crystal & space group & method & remark & result \\
\hline
Hf3Os3GeAs2 & P-62m & DFT (r2SCAN) & - & formation energy per atom -0.67 eV atom⁻¹ \\
tetragonal La6Fe9Al4As(001) surface & I4/mcm, #140 & DFT (r2SCAN) & on the La side of (001), next to Al and La & dissociative chemisorption energy of N2 with fragments on neighbouring sites at the r²SCAN level -5.03 eV \\